Ag3Au5 in No. 38 by DFT (PBEsol) -> incompressibility 151 GPa
Al4N2PSb in No. 6 by SevenNet-0 (machine-learned potential) -> V/N 16 Å3/atom
RbInS2 in I-4m2 by PET-OMAD-S (machine-learned potential) -> enthalpy of formation -0.9 eV per atom
Ba2TlNbO6 in No. 225 by SCAN+rVV10 -> effective mass of electrons 0.33 mₑ